Computed values

r²SCAN gives Cu2GeSe4 [I-42m] an incompressibility of 40 GPa. r²SCAN gives Sr3Sn2O7 [I4/mmm] an incompressibility of 140 GPa. r²SCAN gives LaNi₂Rh₃ [#191] an incompressibility of 176 GPa. r²SCAN+rVV10 predicts that Gd₃Pd₄Si₄ [#71] has an incompressibility of 123 GPa. r²SCAN gives LiFeP [#129] an incompressibility of 52 GPa. r²SCAN+U predicts that Li₄Ni₃Mn₃W₂O₁₆ [#8] has an incompressibility of 132 GPa. r²SCAN gives BaCo₂(AsO₄)₂ [#148] an incompressibility of 67 GPa. r²SCAN predicts that LaNi2Al3 [P6/mmm] has an incompressibility of 111 GPa.